Simulation summary

formula; symmetry; system; method; remark; substitution energy E_sub [eV]
Cs2NaFeCl6; I4/mmm, no. 139; Se(Cl), 1 in every 18 substituted; DFT (PBEsol); -; 2.22
Ta2MoN3; P-6m2, no. 187; As(N) (next to 6 Ta), 1 in every 12 substituted; DFT (r2SCAN); -; 5.29
Ti5Al2C3 MAX phase; -; Ru(Al), 1 in every 8 substituted; PET-OMat-S (machine-learned potential); -; 1.11
Ge6Si5C3; Cm, no. 8; B(C) (next to 4 Ge), 1 in every 6 substituted; DFT (PBEsol); -; -1.17
Sc4Pd2NiZn; R-3m, no. 166; Cd(Zn), 1 in every 4 substituted; DFT (PBEsol); -; 0.28
pyrochlore Lu2Ge2O7; Fd-3m, no. 227; Ga(Ge), 1 in every 8 substituted; rev-vdW-DF2; doubtful: it includes the strain energy of another functional's geometry; 1.45
ZnAl2O4 spinel; -; Sc(Al), 1 in every 16 substituted; rev-vdW-DF2; doubtful: it includes the strain energy of another functional's geometry; -0.52
MgB4; Pnma, no. 62; Be(B) (5-fold site), 1 in every 32 substituted; DFT (PBEsol); doubtful; 1.64
Sr2VNbO6; C2/m, no. 12; Ba(Sr), 1 in every 6 substituted; DFT (r2SCAN); doubtful; 0.21
MgScRhIn3; Pmma; Ta substituting for Sc, 1 in 4; hybrid DFT (HSE06); -; 3.04
Ge5Si; P31m, no. 157; In(Si), 1 in every 6 substituted; hybrid DFT (HSE06); doubtful: it includes the strain energy of another functional's geometry; 0.90
AgAl7; R-3m, no. 166; Ga(Al) (site 1 of 4), 1 in every 28 substituted; SevenNet-l3i5 (machine-learned potential); -; 0.01
langasite-type Sr3Fe3Si2NbO14; -; Al(Si), 1 in every 6 substituted; BEEF-vdW; "not the ground state; doubtful: it includes the strain energy of another functional's geometry"; 1.61
BaTiO3; P21/m; Cs substituting for Ba, 1 in 6; r2SCAN+D3(BJ)-ATM; -; 5.04
Zn2HfO4; Pbam, no. 55; Nb(Hf), 1 in every 4 substituted; MACE-MPA-0 (machine-learned potential); -; 2.91
Heusler FeCo2Ge; -; Si(Ge), 1 in every 8 substituted; DFT (r2SCAN); -; -0.82
SrBi2O4; C2/m, no. 12; Ba(Sr), 1 in every 4 substituted; HSE06+D3(BJ); -; 0.22
InGaPAs; P2221; Se substituting for As, 1 in 8; vdW-DF2; -; -0.17
ZrPtSe2Te2; P3m1, no. 156; Cl(Se) (next to 3 Zr), 1 in every 8 substituted; MACE-MPA-0 (machine-learned potential); doubtful: it includes the strain energy of another functional's geometry; -0.50
NiAs-type SnCu; -; Ag(Cu), 1 in every 16 substituted; hybrid DFT (HSE06); -; 0.33
FeSeS; P21/c, no. 14; Cl(S), 1 in every 8 substituted; hybrid DFT (HSE06); -; 1.44
ZnIn2SnAs4; I-42m, no. 121; Cd(Zn), 1 in every 4 substituted; DFT (LDA); doubtful: it includes the strain energy of another functional's geometry; 0.26
Zr2S3Se; C2/m, no. 12; P(Se), 1 in every 6 substituted; DFT (LDA); doubtful: it includes the strain energy of another functional's geometry; 2.11
HfTi5N5; C2/m, no. 12; Nb(Hf), 1 in every 4 substituted; MACE-MPA-0 (machine-learned potential); -; 1.37